Computed values

crystal & space group & theory & result \\
\hline
BaMgIn2 & R-3m & r2SCAN meta-GGA & modulus of the magnesium nuclear quadrupole coupling e²Qq/h 7.83 MHz; highest zero-field quadrupole resonance frequency of the Mg nuclei 2.35 MHz; electric field gradient V$_{zz}$ at In 1.12 ×10²¹ V/m²; asymmetry parameter of the electric field gradient at In 0.00; modulus of the indium nuclear quadrupole coupling e²Qq/h 21.0 MHz; highest zero-field quadrupole resonance frequency of the In nuclei 3.49 MHz \\
Fe1 La3 O7 & Cmcm, No. 63 & r2SCAN+U & d ln M/d ln V 0.79; bulk modulus 109 GPa \\
SbOF3 & P42/mnm & r2SCAN+rVV10 shifted to the HSE06 gap & static index of refraction (electronic only) 1.60; high-frequency dielectric constant ε$_∞$ 2.57; real part of the complex refractive index at 589 nm 1.62; Δn (long-wavelength limit) 0.076; birefringence value (Δn) at λ = 589 nm 0.079; V-number 47 \\
NaInMo2O8 & P-1 & r2SCAN meta-GGA & 5s orbital population per In atom (occupied states) 0.5; mean energy of the filled indium 5s states measured from the valence band edge -5.15 eV; 5p orbital population per In atom (occupied states) 0.7; mean energy of the filled indium 5p states measured from the valence band edge -3.51 eV; 4d orbital population per Mo atom (occupied states) 3.4; mean energy of the filled molybdenum 4d states measured from the valence band edge -3.36 eV \\